Computed values

| Compound | Symmetry | Functional | Remark | Result |
|---|---|---|---|---|
| MoS4Se4W3 | P-6m2 | r2SCAN shifted to the HSE06 gap + spin-orbit coupling | - | refractive index at long wavelengths 3.47; electronic permittivity 12.1; refractive index at 589 nm 4.23; birefringence at long wavelengths 0.737; birefringence at 589 nm 1.356; onset of direct absorption at 1 per μm 1.71 eV |
| rubidium ozonide | P2_1 | DFT (r2SCAN) | - | mean Bader basin volume (Rb) 26.2 Å³; mean Bader basin volume (O) 14.7 Å³ |
| silver metavanadate | P2_1/m | DFT (r2SCAN) | - | electrons per atom (filled shells, Ag 4d) 9.8; band centre from the valence band top (filled shells, Ag 4d) -1.48 eV; electrons per atom (filled shells, V 3d) 2.9; band centre from the valence band top (filled shells, V 3d) -4.07 eV; electrons per atom (filled shells, O 2p) 4.8; band centre from the valence band top (filled shells, O 2p) -3.48 eV |
| YHfGa6 intermetallic | P4/mmm | DFT (r2SCAN) | - | electrons per atom (filled shells, Ga 4p) 2.0; band centre from the Fermi level (filled shells, Ga 4p) -3.87 eV |
| Hf4Rh7Ge6 | Im-3m | DFT (r2SCAN) | - | colour CIELAB (L*) 78; colour CIELAB (a*) 2; colour CIELAB (b*) 0.00; colour CIELAB (C*) 2 |
| SrCuIn intermetallic | P2_1/m | DFT (r2SCAN) | - | field gradient Vzz (Sr) 3.24 ×10²¹ V/m²; field gradient's asymmetry (Sr) 0.62; quadrupole coupling size (Sr) 23.9 MHz; highest NQR line (Sr) 3.85 MHz; field gradient Vzz (Cu) 5.48 ×10²¹ V/m²; field gradient's asymmetry (Cu) 0.08 |
| HfZn2Al5 intermetallic | C2/m | DFT (r2SCAN) | elastically unstable | elastic constant (C11) 144 GPa; elastic constant (C12) 42.0 GPa; elastic constant (C13) 57.3 GPa; elastic constant (C22) 211 GPa; elastic constant (C23) 42.5 GPa; elastic constant (C33) 153 GPa |
| ClLaNb2O6 | Pnma | DFT (r2SCAN) | - | electron mass (along b) 0.53 m_e; electron mass (along a) 1.4 m_e; electron mass (along c) 1.9 m_e |
| As2BCs2Rb | C2/c | r2SCAN+rVV10 | - | elastic constant (C11) 25.7 GPa; elastic constant (C12) 12.2 GPa; elastic constant (C13) 11.9 GPa; elastic constant (C22) 25.6 GPa; elastic constant (C23) 12.3 GPa; elastic constant (C33) 25.7 GPa |
| Se2Ta2Te | P2_1/m | DFT (r2SCAN) | - | calculated band gap with spin-orbit coupling 0.00 eV |
| K2RuF5 (potassium ruthenium fluoride) | C2/m | hybrid DFT (HSE06) | - | sizes of the largest moments within atomic spheres (Ru) 0.65 μB |
| Na2CrHf2S6 (sodium chromium hafnium sulfide) | C2/m | DFT (r2SCAN) | - | field gradient Vzz (Na) -0.35 ×10²¹ V/m²; field gradient's asymmetry (Na) 0.10; quadrupole coupling size (Na) 0.876 MHz; highest NQR line (Na) 0.439 MHz; field gradient Vzz (Cr) 6.74 ×10²¹ V/m²; field gradient's asymmetry (Cr) 0.30 |